Simulation summary

Formula; Symmetry; Case; Functional; Remark; Result
trigonal Ga2Co2Ge; No. 164; -; r²SCAN; -; average DOS within approximately ±0.2 eV of the Fermi level 0.633 states/eV per atom
MoFe2Ni5; I4/mmm; -; r²SCAN; "doubtful; without LO-TO splitting"; maximum zone-center phonon frequency (no LO-TO splitting) 288 cm^-1
triclinic C18H22As2O4; No. 2; -; rVV10; -; average volume per atom 9.9 Å^3/atom
orthorhombic Ta3C4; No. 71; -; r²SCAN+rVV10; doubtful: the cell's symmetry or starting geometry may have kept it from a lower structure; average DOS within approximately ±0.2 eV of the Fermi level 0.373 states/eV per atom
AgCu2Al; Pm; +2.4% uniaxial strain along [010]; GGA-PBEsol; doubtful; strain energy Es 1.619 meV atom⁻¹
tetragonal NiCs2H5; No. 123; -; HSE; -; "elastic stiffness constant C44 16.39 GPa; highest phonon frequency at q = 0 for the cell used in the calculation 1802 cm^-1; νH 0.220; longitudinal sound velocity vl (polycrystalline) 3.258 km s⁻¹; transverse sound velocity vt of the polycrystalline aggregate 1.952 km s⁻¹; elastic Debye temperature θD 240.1 K"
monoclinic AgKCl3; No. 15; -; rSCAN; doubtful: it includes the strain energy of another functional's geometry; ΔE relative to R-3c 40.06 meV atom⁻¹
tetragonal In4GeSb2Te; No. 121; -; SG4; -; enthalpy of formation -0.03 eV per atom
tetragonal Al3N2As; No. 119; -0.75% (001) biaxial strain; GGA-PBEsol; without LO-TO splitting; maximum zone-center phonon frequency (no LO-TO splitting) 602 cm^-1
h-RuZrAs; -; -; rSCAN; doubtful: it includes the strain energy of another functional's geometry; enthalpy of formation -0.96 eV per atom
trigonal Mn2BaO8; No. 164; -; HLE17; -; me* 2.33 m_0
trigonal W2ZrSe8; No. 164; -; GFN1-xTB (tight binding); -; me* 1.69 m_0
cubic IrGe2; No. 225; -; BLYP; -; average volume per atom 19.0 Å^3/atom
hexagonal BiGa2Cu6Sb; No. 187; -; r²SCAN; -; "density ρ 8.433 g/cm3; average nearest-neighbour interatomic distance 2.472 Å; unit-cell parameter a 4.376 Å; lattice constant c 10.11 Å; average of the 8 shortest interatomic distances from the Ga site 2.729 Å"
monoclinic C14H8Se2; No. 14; -; DD-r²SCANH; -; calculated smallest direct gap 4.208 eV
tetragonal Pd2PtMg; No. 123; -; r²SCAN; -; "unit-cell parameter a 3.952 Å; lattice constant c 3.889 Å; density ρ 11.82 g/cm3; average nearest-neighbour interatomic distance 2.772 Å"
monoclinic Pb5SrTe6; No. 12; (001) biaxial strain, ε∥ = +3%, ε⊥ = 0; GGA-PBEsol; -; "strain energy Es 16.73 meV atom⁻¹; half-trace of the in-plane stress tensor (compression negative) 2.483 GPa"
tetragonal ordered MgSe0.5S0.5; No. 115; under uniaxial strain of -2% in the [100] direction; PBEsol+D3(BJ); doubtful; reciprocal of the direction-averaged inverse hole effective mass 0.578 m_0
tetragonal Ni2CeP2; No. 139; -; TM; -; average volume per atom 14.1 Å^3/atom
triclinic C14H16Cl2N2O6; No. 2; -; mTASK; -; calculated smallest direct gap 2.093 eV
ScMnPt2; P4/mmm; -2.4% biaxial strain in the (001) plane; SevenNet-0 (machine-learned potential); -; average volume per atom 16.1 Å^3/atom
Al3B3N3SbP2; P31m; -0.75% biaxial strain in the (0001) plane; TASK; -; median of the optical transition energies 6.367 eV
trigonal Zr2NbTaSe6Te2; No. 156; -; HSE; -; calculated band gap Eg 0.00 eV
TiRuAl2; F-43m; +1.5% biaxial strain in the (111) plane; GGA-PBEsol; -; "reciprocal of the direction-averaged inverse hole effective mass 0.623 m_0; strain energy Es 7.055 meV atom⁻¹; half-trace of the in-plane stress tensor (compression negative) 5.204 GPa"
tetragonal HgCaGe; No. 129; -; r²SCAN; -; average volume per atom 24.2 Å^3/atom
monoclinic SnMgSi2O7; No. 5; -; r²SCAN; -; average volume per atom 11.3 Å^3/atom
TaNbC2; C2/m; C2/m order; r²SCAN; -; calculated band gap Eg 0.00 eV
In2GaP3; Immm; -; r²SCAN; -; enthalpy of formation -0.04 eV per atom
trigonal IrLaSbO6; No. 149; -; SevenNet-l3i5 (machine-learned potential); -; softest optical mode frequency at q = 0 (negative if unstable) 100.6 cm^-1
rhombohedral BiInSe2; No. 160; under uniaxial strain of +0.5% in the [1-100] direction; rVV10; -; average volume per atom 30.7 Å^3/atom
hexagonal Co7Mo; No. 187; -; SevenNet-l3i5 (machine-learned potential); without LO-TO splitting; maximum zone-center phonon frequency (no LO-TO splitting) 312 cm^-1
monoclinic Ni4FeMn3; No. 10; -; GAM; -; calculated band gap Eg 0.00 eV